First-principles data

compound	space group	system	method	remark	result
Lu<sub>2</sub>AlGaO<sub>6</sub>	R3	-	r2SCAN meta-GGA	doubtful: it includes the strain energy of another functional's geometry	E<sub>f</sub> -3.21 eV/atom
MoReS<sub>4</sub>	Pmmn	sheet, 1-layer	rev-vdW-DF2	-	energy of cleavage 0.54 J/m^2
Mg<sub>2</sub>ZnO<sub>3</sub>	P-3m1	Sb substituting for Mg, +1.2% equibiaxial strain in (0001) ∥ cubic {111}, replacing 1 in every 8	PET-OMAD-S (machine-learned potential)	-	energy of substitution 7.41 eV
Ba<sub>2</sub>OS	R-3m	(11-20)-oriented surface, 8.3 Å thin film	HSEsol	-	calculated E<sub>g</sub> (direct) 3.130 eV
L10 NiPd	P4/mmm	-	DFT (PBEsol)	-	aggregate compressional wave velocity V<sub>P</sub> 5.431 km/s; S-wave velocity of the polycrystalline material 2.760 km/s; Debye temperature derived from elastic moduli 395.5 K
HfO2	Pca21	(100) surface, 10.4 Å film	DFT (PBEsol)	-	E<sub>vac</sub> − E<sub>VBM</sub> 7.18 eV
C54 TiGe<sub>2</sub>	-	-	DFT-LDA	-	density of states within about 0.4 eV of the Fermi energy 0.364 states/eV per atom
ZrSiC<sub>2</sub>	R3m	Nb substituting for Zr, 1 in every 7 substituted	DFT (PBE)	-	calculated largest energy gap near the Fermi level 1.098 eV; calculated energy gap between occupied and unoccupied states 0.000 eV
Y<sub>3</sub>Sc<sub>2</sub>InN<sub>6</sub>	P2/m	neutral Sc-site vacancy, 24-atom cell, chemical potentials of the pure elements	DFT-LDA	doubtful: it includes the strain energy of another functional's geometry	defect formation enthalpy ΔH<sub>f</sub> 9.57 eV
Nb<sub>2</sub>O<sub>5</sub>	Pbam	W substituting for Nb, 1 in every 8 substituted	DFT (PBEsol)	-	energy of substitution 2.33 eV
ZrTiN<sub>2</sub>	P-6m2	(11-20)-oriented surface, 7.6 Å thin film	DFT (PBEsol)	-	mean nearest-neighbour (NN) spacing 2.066 Å; distance between the top and bottom atomic planes of the slab 6.192 Å; smallest interatomic separation 1.963 Å
Co<sub>2</sub>GeSi	P2<sub>1</sub>	-	MACE-MPA-0 (machine-learned potential)	-	V/N 11.5 Å^3/atom